Calculations on AuBaInZn [R3m, #160] with DFT-HSE06 yield a theoretical band gap of 0.00 eV.
With DFT-r2SCAN, we obtain for Sc2SiSe [R-3m] a lowest zone-center optical phonon frequency (negative if imaginary) of 163.9 1/cm.
Calculations on Ba2Al7Ge [P-4m2] with DFT-HSE06 yield a formation enthalpy of -0.30 eV per atom.
Calculations on Cd2Sc3InO8 [R-3m] (-3.6% biaxial strain in the (0001) plane) with DFT-r2SCAN yield a mean atomic volume of 12.7 Å³/atom.
With rSCAN, we obtain for BaMgPt₄ [F-43m, #216] a density of states N(E) averaged over approximately EF ± 0.2 eV of 0.806 states/eV per atom.
With DFT-PBEsol, we obtain for N₃ScV₂ [Immm, #71] (using the ScTi₂N₃ cell parameters) a theoretical band gap of 0.00 eV.
Calculations on BiF₆Ga [R-3, #148] (under biaxial strain of +1% in the (11-20) plane) with DFT-PBEsol yield a strain energy of 0.521 meV per atom and a ⟨σ∥⟩ (tension positive) of 0.545 GPa.
Calculations on Mo₂O₈Zr [C2/m, #12] (+2.25% shear, axes [100] and [010]) with r²SCAN+D3(BJ) yield an average distance from each atom to its closest neighbor of 1.785 angstrom, a shortest Mo nearest-neighbour distance of 1.710 angstrom and a first-shell Mo bond distance (max.) of 1.793 angstrom.
Calculations on Cs₂Li₄PSb [Pmm2, #25] with MACE-MPA-0 (machine-learned potential) yield a mean atomic volume of 29.1 Å³/atom.
With PBEsol+D3, we obtain for In₂O₆SnZn [R3, #146] (uniaxial strain ε = -1.2% along [0001]) a theoretical minimum direct energy gap of 1.138 eV.
With optB86b-vdW, we obtain for CuNiTe [F-43m, #216] ((001)-plane biaxial strain: -3%, cell clamped out of plane) a theoretical band gap of 0.00 eV.
With MACE-MPA-0 (machine-learned potential), we obtain for rutile NbO₂ (using the MoO₂ cell parameters) a lowest zone-center optical phonon frequency (negative if imaginary) of -66.21 1/cm.
Calculations on AlIr₂Mn [Fm-3m, #225] (using the MnCo₂Al cell parameters) with DFT (LDA) yield a density of states N(E) averaged over approximately EF ± 0.2 eV of 0.555 states/eV per atom, a mean Fermi velocity ⟨vF⟩ of 2.668 10⁵ m/s, a spin polarisation of the electronic states near the Fermi level of 80.20 % and a largest on-site spin moment of 2.921 μB.
With SevenNet-0 (machine-learned potential), we obtain for LaLiSTe [R-3m, #166] ((10-10)-plane biaxial strain: +1.5%, cell clamped out of plane) (remark: without LO-TO splitting) a highest optical phonon frequency at Γ of 260 1/cm.
With DFT-HSE06, we obtain for Ca2Co3Zn [R-3m] (remark: doubtful) a formation enthalpy of -0.09 eV per atom.
Calculations on MgPt2In [I4/mmm] with r²SCAN-L yield a density of states N(E) averaged over approximately EF ± 0.2 eV of 0.292 states/eV per atom and a mean Fermi velocity ⟨vF⟩ of 8.874 10⁵ m/s.
With DFT-HSE06, we obtain for chalcopyrite AgGaTe₂ a lowest zone-center optical phonon frequency (negative if imaginary) of 33.20 1/cm.
Calculations on NaSe₂Tl [R-3m, #166] with BEEF-vdW yield a mean atomic volume of 26.8 Å³/atom.
Calculations on LaNb2Ru3 [P4/mmm] (+0.8% biaxial strain in the (100) plane) with DFT-r2SCAN yield a mean atomic volume of 18.2 Å³/atom.
With SCAN, we obtain for Mg₃Rh₄Zr [R-3m, #166] a density of states N(E) averaged over approximately EF ± 0.2 eV of 0.388 states/eV per atom.
With DFT (LDA), we obtain for ScZr₅ [P-62m, #189] (remark: doubtful: it includes the strain energy of another functional's geometry) a formation enthalpy of 0.01 eV per atom.
With Tersoff (force field), we obtain for Ge5Si3 [R3m] (-1.2% uniaxial strain along [11-20]) a lowest zone-center optical phonon frequency (negative if imaginary) of 79.43 1/cm.
With r²SCAN+SOC, we obtain for Zr2S [P63/mmc] a density of states N(E) averaged over approximately EF ± 0.2 eV of 0.390 states/eV per atom.
Calculations on AgAlSr₂ [Fm-3m, #225] (using the Sr₂AgZn cell parameters) with revTPSS yield a density of states N(E) averaged over approximately EF ± 0.2 eV of 0.784 states/eV per atom and a mean Fermi velocity ⟨vF⟩ of 4.328 10⁵ m/s.